Computed values

CAN-type SiGeO4 with 12 CF2 bridges; PBE-D3; ε(0) 3.91; H$_2$O binding strength 28.1 kJ/mol; ρ$_{calc}$ 2.56 g/cm^3
cadmium ZIF whose ligands have F, Cl and Cl at positions 2, 4 and 5, respectively; the DFT code (rVV10); ε(0) 2.26; ρ$_{calc}$ 1.39 g/cm^3; D$_i$ 9.68 angstrom